Simulation summary

[r2SCAN] Al12Ca3Rh4 (P63/mmc): interband ε2 (3 eV) = 19, interband ε2 (5 eV) = 9.4
[r2SCAN + SOC] Cr2InSe4 (Fd-3m): spin magnetisation = 0.49 T
[r2SCAN] CuSiTm (P63/mmc): reflectance (450 nm) = 33 %, reflectance (550 nm) = 56 %, reflectance (633 nm) = 64 %, reflectance (650 nm) = 63 %
[r2SCAN] InLi2Mg (Fm-3m): formation energy = -0.27 eV/atom
[r2SCAN] Li3S6TiY2 (C2/m): distance to the next valence band of its spin = 1.31 eV
[r2SCAN] AgCe3GeS7 (P63): field gradient Vzz (Ag) = 16.0 ×10²¹ V/m², field gradient's asymmetry (Ag) = 0.00, field gradient Vzz (Ge) = -2.24 ×10²¹ V/m², field gradient's asymmetry (Ge) = 0.00, quadrupole coupling size (Ge) = 10.6 MHz, highest NQR line (Ge) = 1.77 MHz
[r2SCAN+rVV10] Br4CdCsRb (Ama2): formation energy = -1.60 eV/atom
[r2SCAN] Hf5Ir3 (P6122), 193Ir Mössbauer effect: mean isomer shift against Ir metal = 2.03 mm/s